{"compound": "C3H13Cl2N3OPt", "space_group": "P-1", "method": "r2SCAN+rVV10", "oxygen electric field gradient (Vzz) [×10²¹ V/m²]": -13.4, "EFG asymmetry (O)": 0.42, "absolute value of eQV_zz/h at the oxygen nucleus [MHz]": 8.31, "frequency of the uppermost O NQR line [MHz]": 2.41}